{"compound": "O vacancy in a stack of orthorhombic Hf0.5Zr0.5O2 sandwiched between TiN(111) electrodes with an O excess of 5.6 nm⁻²", "system": "interface 1, 6.3 Å between the site and the outermost electrode plane, in o-phase Hf0.5Zr0.5O2, nearest neighbours 2 Hf and 2 Zr, 6.3·10¹³ cm⁻²", "method": "r2SCAN", "remark": "one site in one model; not checked against measurements", "E^f at EF of the metal electrode, vs. O2 molecules [eV]": 6.17, "oxygen scavenging energy of this site, with the O ending as an interstitial in the electrode interior (negative = favorable) [eV]": 7.30, "gettering energy of this site's O at pre-existing N vacancies in the electrode (negative = favorable) [eV]": 1.23, "O transfer energy from this site to the nearer interface (negative = favourable) [eV]": 1.54}
{"compound": "ruthenium interstitial in amorphous InGaZnO4", "system": "charge state +4, averaged over cells", "method": "r2SCAN", "remark": "not checked against measurements; a learned potential made the glass; a lower path may be missing", "overall barrier to travel 10 Å from the most stable position [eV]": 4.67}
{"compound": "bare Au(111)", "system": "ordered monolayer of the thiol C8H18S (R-SH → RS* + ½ H2, R = octyl), 3.92 molecules per nm², 2 per cell", "method": "r²SCAN+rVV10 on rev-vdW-DF2 geometries", "remark": "not checked against measurements; without the metal adatoms that real thiolates bind; without the herringbone reconstruction", "average reaction energy per adsorbate (uncoated surface and gas as reference, negative = favourable) [eV]": -1.23}
{"compound": "pair of neutral Rb and La atoms in vacuum", "system": "lowest state found, referenced to the free atoms", "method": "scalar-relativistic Hartree-Fock", "remark": "not checked against measurements", "interaction energy ΔE_int at 0.8 Å [eV]": 619.4, "interaction energy ΔE_int at 0.9 Å [eV]": 403.2, "interaction energy ΔE_int at 1 Å [eV]": 274.9, "interaction energy ΔE_int at 1.1 Å [eV]": 192.9, "interaction energy ΔE_int at 1.2 Å [eV]": 136.9, "interaction energy ΔE_int at 1.3 Å [eV]": 97.60}
{"compound": "monoclinic HfO2", "system": "titanium–nitrogen defect pair (Ti_Hf–N_i), lowest formation energy configuration for each q", "method": "HSE06", "remark": "not checked against measurements", "hydrostatic strain-induced shift in formation energy for charge state q = -1 at ΔV/V = -1.5%, with EF at the valence band maximum [meV]": 71, "hydrostatic strain-induced shift in formation energy for charge state q = -1 at ΔV/V = +1.5%, with EF at the valence band maximum [meV]": -38, "strain-induced shift in formation energy under -2% in-plane biaxial strain on (001), q = -1, EF = E_VBM [meV]": -103, "strain-induced shift in formation energy under +2% in-plane biaxial strain on (001), q = -1, EF = E_VBM [meV]": 142, "change in defect formation energy at -1% strain under uniaxial stress along [100], charge state -1, Fermi level at the VBM [meV]": 46, "change in defect formation energy at +1% strain under uniaxial stress along [100], charge state -1, Fermi level at the VBM [meV]": -38}
{"compound": "initially clean amorphous InGaZnO4 with 0.9 O atoms per nm² replaced by S", "system": "periodic surface cell, 1.16 nm² in area", "method": "r²SCAN+rVV10", "remark": "one patch of a glass that a learned potential made", "number of broken back bonds per cell": 0.0}
{"compound": "the gas-phase reaction YCp2(iBu) → YCp2 + iBu", "method": "a collision-limit estimate on r²SCAN-D4//PBE0-D3(BJ)", "remark": "not checked against measurements", "log10 k∞ (s⁻¹), upper bound, 200 °C": -8.4, "log10 k∞ (s⁻¹), upper bound, 300 °C": -3.2, "log10 k∞ (s⁻¹), upper bound, 400 °C": 0.4}
{"compound": "gas-phase reaction cyclo[C(CO)CHCHCHCH] → cyclo[CCHCHCHCH] + CO", "method": "ωB97M-V//PBE0-D3(BJ)", "remark": "not checked against measurements; spin-contaminated", "molar reaction enthalpy at 298 K [kJ/mol]": 323.3}
{"compound": "W(110) (clean surface)", "system": "(cyclopentadienyl)tris(dimethylamido)hafnium adsorbed on a full inhibitor layer of diethyl sulfide (bound by Et2S → C2H5S* + C2H5*; 2.7 per nm²), supercell area 1.48 nm², p_gas = 10 Pa", "method": "transition-state theory on optB88-vdW//r²SCAN+rVV10", "remark": "not checked against measurements; with estimated vibrations", "log10 of the fractional coverage of physisorbed or chemisorbed intact molecules in equilibrium with the gas at 250 °C, not counting reactions": -7.1}
{"compound": "layered hexagonal (held flat) Ga0.75Sc0.25N with La on 12.5% of the cation sites", "system": "stress-free, one quasi-random Ga30Sc12La6N48 cell", "method": "r²SCAN+rVV10", "mean net Bader charge of Ga [e]": 1.62, "mean net Bader charge of La [e]": 1.82, "mean net Bader charge of Sc [e]": 1.90, "mean net Bader charge of N [e]": -1.72}
{"compound": "SiHCl3* → SiHCl2* + Cl* step on a CoSi2(111) slab", "method": "non-spin-polarized r²SCAN+rVV10//rev-vdW-DF2", "remark": "the same calculation in rev-vdW-DF2 missed its lab check; these minima needn't be the lowest", "forward energy barrier measured from the nearest reactant-side minimum along the reaction path [eV]": 0.968, "Ea,rev from the local minimum directly following the TS [eV]": 1.475}
{"compound": "cubic Y2O3", "system": "yttrium monovacancy (V_Y), charge +2, spin 3/2, on the Y site with 6 O at a mean 2.28 Å, about C2 symmetry, nucleus: Y with 6 O at 2.20 to 2.40 Å, 2.4 Å from the atom with the most spin, mean of 2 alike", "method": "PBEsol on HSE06 geometries", "remark": "the state is in doubt; the ground state is unsure; the isotropic part lacks core polarization", "⁸⁹Y Fermi contact coupling a_iso [MHz]": 1.34, "⁸⁹Y dipolar hyperfine coupling constant T (A∥ = A_iso + 2T) [MHz]": -0.18}
{"compound": "reaction Ir(C2H4)2(Cp)* → Ir(cyclo[CCHCHCHCH])(C2H4)2* + H* on Si-terminated IrSi(011) (axes b < a < c)", "method": "rev-vdW-DF2", "remark": "this method missed its lab check; an adsorbed state has a lower form, perhaps behind a barrier", "activation barrier relative to the adsorbed reactant [eV]": 0.56}
{"compound": "breakdown of Ti(HBr)NBr already adsorbed on N/Ti-terminated TiN(100) into TiNBr* and HBr*", "method": "harmonic transition-state theory on rev-vdW-DF2", "remark": "this method missed its lab check on barriers; freeing the products takes more than this barrier; the barrier may be far too high, as the path may not begin at the reactant's lowest pose; only an estimate, as no saddle converged; a reactant or product has no intact minimum", "decadic logarithm of the forward rate coefficient in s⁻¹ at 200 °C": 9.6, "decadic logarithm of the forward rate coefficient in s⁻¹ at 300 °C": 10.1, "decadic logarithm of the forward rate coefficient in s⁻¹ at 400 °C": 10.5}
{"compound": "diffusion of the Co self-interstitial along the coincidence interface of Si-terminated CoSi2(111) with Ti(0001)", "system": "matched at 7:12 surface cells, rotated by 10.9°, Ti strained by -2.2% and -2.2%", "method": "r2SCAN", "remark": "this method missed its lab check; an idealized interface; the host has moments that may be an artifact; the defect probably lies lower away from the interface; not relaxed in its magnetic state; the interface was relaxed in a higher electronic state", "activation energy for migration along [-101] [eV]": 2.81, "activation energy for migration along [1-21] [eV]": 2.81, "minimum migration barrier over directions, relative to the bulk value [eV]": 0.11, "migration barrier in the easiest direction minus the bulk's, plus the segregation energy [eV]": 0.20}
{"compound": "TiCpCl2 adsorbed on Si-terminated TiSi(210) (axes b < c < a)", "method": "rev-vdW-DF2", "q_ads (Bader) [e]": -0.31, "ΔΦ_ads at an area of 0.97 nm² per adsorbate [eV]": -0.50, "maximum harmonic vibrational wavenumber of the adsorbate [cm-1]": 3159}
{"compound": "a-SiO2", "system": "one CO molecule, lowest-energy solute site in one amorphous cell, centred 3.05 Å from the nearest atom of the solute-free host, minimum solute–host separation r(C–O) = 2.99 Å", "method": "r²SCAN on r²SCAN+rVV10 geometries", "remark": "not checked against measurements; a learned potential made the glass", "solution energy E_sol (gas-phase reference, negative = bound) [eV]": -0.04}
{"compound": "free-standing (111) slab of monoclinic (P21/c) Hf0.5Zr0.5O2 with 3 cation layers", "system": "Hf and Zr alternating plane by plane, 4 surface O swapped for 2 F apiece on each side of a cell of area 49 Å²", "method": "LDA on r²SCAN+rVV10 geometries", "remark": "not checked against measurements", "surface energy (mean of both faces, relative to the crystal and free HF and H2O at 0 K) [J/m²]": -0.86, "E_rel w.r.t. bulk monoclinic P21/c, HF(g) and H2O(g) at 0 K [meV per cation]": -436.3, "ΔE_rxn per O exchanged for 2 F (clean-slab reference, HF consumed, H2O formed, negative if favored) [eV]": -1.848, "absolute electrostatic potential energy difference between the vacuum regions on either side of the slab [eV]": 0.01}
{"compound": "SiO2 on Si(001) (model 2)", "system": "O atom (bonded to 2 Si at 1.62 to 1.73 Å with an angle of 126°; 2.3 Å from the defect's centre; 0.4 Å into the Si from the interface) at interstitial H (charge -1; 2.5 Å into the Si from the interface) in a stack", "method": "HSE06 ΔSCF", "remark": "atoms' shifts narrowly missed their lab check; one small model of the interface; includes this model's interface dipole", "O 1s core-level shift with respect to the mean binding energy in the interior of a-SiO2 without the defect [eV]": -2.41}
{"compound": "junction with 4 atomic layers of bcc Ta(110) sandwiched between two bcc W(110) electrodes", "system": "bottom-up, ≤ 2.7% lattice strain, aligned close-packed directions", "method": "r2SCAN", "remark": "an idealized interface", "W–Ta interlayer distance (W underneath) [Å]": 2.28, "shortest W–Ta distance across the interface between the lower W and the Ta layer [Å]": 2.79}
{"compound": "rock salt ZnO with Na on 16.7% of the cation sites and Al on 16.7% of the cation sites", "system": "stress-free, one quasi-random Zn32Na8Al8O48 cell", "method": "r2SCAN", "remark": "the same calculation in r2SCAN+rVV10 missed its lab check", "relative energy (wurtzite phase = 0) [meV per formula unit]": 60.4}
{"compound": "reaction Al3Sc(s) + Al(CH3)3(g) → Al4C3(s) + ScH2(s) + 7/2 H2(g)", "method": "rev-vdW-DF2", "remark": "this method missed its lab check, putting depositions too far uphill", "ΔE_elec of reaction [eV]": -0.55, "thermodynamic driving force as ΔG of reaction at 200 °C, each gas at 1 bar [eV]": -2.01, "thermodynamic driving force as ΔG of reaction at 300 °C, each gas at 1 bar [eV]": -2.15, "thermodynamic driving force as ΔG of reaction at 400 °C, each gas at 1 bar [eV]": -2.30}
{"compound": "ion-pair production in the gas phase (e + CF2Cl → CF2⁺ + Cl⁻ + e)", "method": "r²SCAN-D4//ωB97X-D3(BJ)", "remark": "not checked against measurements", "thermochemical threshold at 0 K [eV]": 9.91}
{"compound": "(111) generalized stacking fault at the midpoint of the 1/6[11-2] shear in an fcc Ag0.833Zn0.167 random solid solution", "system": "no solute enrichment or depletion", "method": "RPBE on r²SCAN geometries", "remark": "not checked against measurements", "generalized stacking fault energy (GSFE) [mJ/m²]": 71.6}
{"compound": "the gas-phase dissociation SnEt3Cl⁺ → SnEt2Cl⁺ + C2H5", "method": "ωB97M-V//ωB97X-D3(BJ)", "remark": "not checked against measurements", "ΔE_diss(0 K) [eV]": 1.06}
{"compound": "gaseous SbCl2", "system": "name: antimony dichloride", "method": "CCSD(T)//ωB97X-D3(BJ)", "remark": "not checked against measurements; a ground state's spin is unsure", "adiabatic electron affinity [eV]": 1.89, "vertical detachment energy of the anion [eV]": 1.98}
{"compound": "zinc-blende InAs", "space_group": "F-43m", "system": "iron at an interstitial site (Fe_i), Δμi = 0 for all elements, relative to the elemental phases", "method": "r²SCAN+rVV10 with HSE06 band edges", "remark": "a lower state may be missing; not checked against measurements", "midgap formation energy [eV]": 1.54, "most stable charge state with the Fermi level at midgap [e]": 2}
{"compound": "gas-phase reaction Ni(CO)3(PMe3) → Ni(CO)3 + PMe3", "method": "CCSD(T)//PBE0-D3(BJ)", "remark": "the program warned about an electronic state", "bond dissociation enthalpy, ΔH_298 [kJ/mol]": 151.6}
{"compound": "one additional Ru atom in an H-free amorphous SiOC network with 9% C", "system": "total cell charge -1, mean over cells of the lowest-energy site", "method": "r2SCAN", "remark": "the glass is a bond-switching model", "Bader charge on the Ru atom [e]": -0.62, "net magnetic moment (spin) [Bohr magnetons]": 1}
{"compound": "the gas-phase ion-pair formation e⁻ + AsOBr2 → AsBr2⁺ + O⁻ + e⁻", "method": "ωB97M-V//ωB97X-D3(BJ)", "remark": "not checked against measurements", "thermochemical threshold at 0 K [eV]": 10.20}
{"compound": "O vacancy with added NH near the a-HfO2/a-In2O3 interface", "system": "at a depth of 2.0 Å in amorphous HfO2 from interface 1", "method": "HSE06", "remark": "one site in one model; a metastable level; the passivant doesn't stay bonded at the defect; this method missed its lab check", "defect level (+1/0) above EV of a-In2O3 [eV]": 1.32}
{"compound": "reaction CrOCl(g) → CrO(g) + Cl(g)", "method": "ωB97M-V//ωB97X-D3(BJ)", "remark": "not checked against measurements", "bond cleavage energy at 0 K [eV]": 4.35}